compound  system  functional  remark  quadrupole coupling C_Q of ¹⁷O [MHz]
amorphous InGaZnO4 of low density (4.75 g/cm³)  O atom (bonded to 2 In, 1 Ga and 1 Zn at 1.95 to 2.29 Å), defect-free, quenched sample 4  LAK on r2SCAN geometries  such values missed their lab check; a learned potential made the glass  3.08